Formula & Space group & System & Method & Remark & Direction-averaged surface stress (tensile positive) [N/m] \\
\hline
BiSe2 & C2/m & (31-2) surface, ending in Se over Se, Se and Bi & r2SCAN+rVV10 & - & -0.1 \\
Sc2O2(SeO3) & #14 & (100) face, terminated by O over Se & r2SCAN meta-GGA & - & 0.6 \\
Ba6PdAg & #163 & (10-10) face, terminated by half a layer of Ba4Pd2 over Ba4Ag & r2SCAN meta-GGA & - & 0.1 \\
ZrNi2 & #227 & (100) face, terminated by half a layer of Zr over 2 Ni & r2SCAN meta-GGA & - & 2.0 \\
ErCu4Au & #216 & (110) face, terminated by half a layer of Cu over ErCu2Au & r2SCAN meta-GGA & - & 1.3 \\
Sc2O2Te & I4/mmm & (001) surface, ending in half a plane of Te over Sc & r2SCAN meta-GGA & - & 1.5 \\
Ce2O2Te & I4/mmm & (001) surface, ending in half a plane of Te over Ce & r2SCAN meta-GGA & - & 0.2 \\
HgCdTe2 & #31 & (110) face, terminated by HgCdTe2 over HgCdTe2 & r2SCAN+rVV10 & - & 0.2 \\
Nd3ReO7 & Cmcm & (001) surface, ending in half a plane of NdRe over 2 O & r2SCAN meta-GGA & 4f levels left out & 0.0 \\
Cu3PSe2S2 & Pmn21 & (110) surface, ending in Cu over Se & r2SCAN meta-GGA & - & -0.5 \\
CaLaPtCu & #38 & (100) face, terminated by half a layer of CaPt over LaCu & r2SCAN meta-GGA & - & 0.7 \\
MnRhSi & Pnma & (101) surface, ending in MnSi over Mn & r2SCAN meta-GGA & - & 0.8 \\